Calculated properties

When Sc4Bi4Te3Se in I4mm is calculated with r²SCAN, the crystallographic density Dx is 7.585 g/cm^3, the average nearest-neighbour interatomic distance is 2.948 Å, the length of lattice vector a is 6.065 Å, the lattice constant c is 17.59 Å, the mean Te–neighbor distance (5 nearest neighbors) is 3.090 Å and the mean Se–neighbor distance (5 nearest neighbors) is 3.057 Å. We ran r²SCAN on Hf3ZrAl2 in P-3m1 and found that its crystallographic density Dx is 9.450 g/cm^3, its average nearest-neighbour interatomic distance is 2.846 Å, its length of lattice vector a is 4.837 Å, its lattice constant c is 5.902 Å, its mean Zr–neighbor distance (11 nearest neighbors) is 3.124 Å and its mean Hf–neighbor distance (11 nearest neighbors) is 3.053 Å. When Eu₂SeS₃ in Imm2 is calculated with PBEsol, the crystallographic density Dx is 5.699 g/cm^3, the average nearest-neighbour interatomic distance is 2.569 Å, the length of lattice vector a is 4.051 Å, the lattice parameter b is 12.68 Å, the lattice constant c is 5.435 Å and the mean nearest-neighbour (NN) separation for selenium is 2.232 Å. We ran r²SCAN on Sn₅SiGe₄ in Cm and found that its crystallographic density Dx is 5.332 g/cm^3, its average nearest-neighbour interatomic distance is 2.563 Å, its length of lattice vector a is 22.41 Å, its lattice parameter b is 4.293 Å, its lattice constant c is 6.132 Å and its lattice angle β of the conventional cell is 105.6 degrees. We ran r²SCAN on HfTiO₄ (hafnium titanate) in P2/c (remark: doubtful: the cells may differ in a second way, such as a distortion that only some of them made, so their differences needn't come from the stated change) and found that its crystallographic density Dx is 7.269 g/cm^3, its average nearest-neighbour interatomic distance is 1.933 Å, its length of lattice vector a is 4.749 Å, its lattice parameter b is 5.544 Å, its lattice constant c is 5.044 Å and its lattice angle β of the conventional cell is 92.61 degrees. Experimentally, HfTiO4 (Pbcn) has a density of 7.21 g/cm³. When ZrTiNb₂I₁₂ in C2/m is calculated with r2SCAN+D3(BJ), the crystallographic density Dx is 5.332 g/cm^3, the average nearest-neighbour interatomic distance is 2.834 Å, the length of lattice vector a is 14.60 Å, the lattice parameter b is 12.54 Å, the lattice constant c is 7.236 Å and the lattice angle β of the conventional cell is 119.7 degrees. We ran r²SCAN on TaAgPdCu in P4/nmm and found that its crystallographic density Dx is 12.49 g/cm^3, its average nearest-neighbour interatomic distance is 2.695 Å, its mean Ag–neighbor distance (12 nearest neighbors) is 2.787 Å and its mean Pd–neighbor distance (12 nearest neighbors) is 2.785 Å. We ran r²SCAN on ZnCu₄NiSe₈ in R3m and found that its crystallographic density Dx is 6.227 g/cm^3, its average nearest-neighbour interatomic distance is 2.358 Å, its length of lattice vector a is 7.279 Å, its lattice constant c is 17.61 Å, its mean Zn–neighbor distance (4 nearest neighbors) is 2.550 Å and its mean Cu–neighbor distance (4 nearest neighbors) is 2.444 Å. We ran PBEsol on ZrOs₃B₂ in P6/mmm and found that its crystallographic density Dx is 14.90 g/cm^3, its average nearest-neighbour interatomic distance is 2.289 Å, its length of lattice vector a is 5.466 Å, its lattice constant c is 2.943 Å and its mean Os–neighbor distance (4 nearest neighbors) is 2.158 Å. When W₅Al₆ in Cmmm is calculated with r²SCAN, the crystallographic density Dx is 10.81 g/cm^3, the average nearest-neighbour interatomic distance is 2.589 Å, the length of lattice vector a is 4.417 Å, the lattice parameter b is 27.97 Å, the lattice constant c is 2.689 Å and the mean W–neighbor distance (13 nearest neighbors) is 2.838 Å. We ran r²SCAN on Co₂NiPtCu₆ in Pm and found that its crystallographic density Dx is 10.64 g/cm^3, its average nearest-neighbour interatomic distance is 2.511 Å, its length of lattice vector a is 4.348 Å, its lattice parameter b is 2.570 Å, its lattice constant c is 10.59 Å and its lattice angle β of the conventional cell is 96.94 degrees. When Li4Al3GaSe8 in I-4m2 is calculated with HSE06, the crystallographic density Dx is 3.666 g/cm^3, the average nearest-neighbour interatomic distance is 2.437 Å, the length of lattice vector a is 7.790 Å, the lattice constant c is 12.09 Å, the mean Ga–neighbor distance (4 nearest neighbors) is 2.431 Å and the mean Al–neighbor distance (4 nearest neighbors) is 2.408 Å. When CdCoO₂ in P4/mmm is calculated with PBEsol, the crystallographic density Dx is 7.444 g/cm^3, the average nearest-neighbour interatomic distance is 2.226 Å, the mean Cd–neighbor distance (6 nearest neighbors) is 2.247 Å and the mean Co–neighbor distance (6 nearest neighbors) is 2.247 Å. When Ni2SnO4 in Fd-3m is calculated with r²SCAN, the crystallographic density Dx is 6.415 g/cm^3, the average nearest-neighbour interatomic distance is 2.003 Å, the length of lattice vector a is 8.534 Å and the mean Sn–neighbor distance (4 nearest neighbors) is 1.981 Å. When Ra₂Na₃AgSi₂S₈ in P2 is calculated with PBEsol, the crystallographic density Dx is 4.051 g/cm^3, the average nearest-neighbour interatomic distance is 2.416 Å, the length of lattice vector a is 6.946 Å, the lattice parameter b is 7.997 Å, the lattice constant c is 6.949 Å and the lattice angle β of the conventional cell is 90.50 degrees. We ran HSE06 on K₄AgAuBr₁₀ in P4mm and found that its crystallographic density Dx is 3.813 g/cm^3, its average nearest-neighbour interatomic distance is 2.826 Å, its length of lattice vector a is 7.868 Å, its lattice constant c is 8.865 Å, its mean Ag–neighbor distance (4 nearest neighbors) is 2.513 Å and its mean Au–neighbor distance (4 nearest neighbors) is 2.464 Å.